Simulation summary

With r²SCAN, we obtain for orthorhombic MgCu₅Ga₇ [#44] a mean energy of a set of vacancies of 0.07 eV.
With DD-r2SCANH with spin-orbit coupling, we obtain for SrTeO4 [Pbcn] an excess of the least direct gap over the band gap by DD-r2SCANH of 0.01 eV.
Calculations on triclinic K₂ZnGeH(SH)S₃ [#2] with derived from HSE06, and from the study of self-trapping (r2SCAN, with the carrier's self-interaction removed), with any spin-orbit correction yield a calculated band gap, with any spin-orbit shift, less the depth of the self-trapped hole's level of 2.49 eV.
With HSEsol, we obtain for tetragonal BeZnGe₂Sb₄ [#121] a calculated band gap of 0.00 eV.
With r²SCAN, we obtain for orthorhombic Y₅Pd₂Te₂(100) [#64] (remark: on (100), C next to Y, H to Pd and Y) an energy of CH4's fragments side by side in r2SCAN of -0.72 eV.
Calculations on monoclinic Ni₃IrSi₄(011) [#6] (spin-unpolarized) with r²SCAN yield a surface energy of 1.72 J/m².
With r²SCAN, we obtain for Ti5Mo3 [Pmm2] a volume of 16.4 Å³ per atom.
Calculations on monoclinic Hg₂ZnTe₃(010) [#9] with r²SCAN yield a surface energy of 0.19 J/m².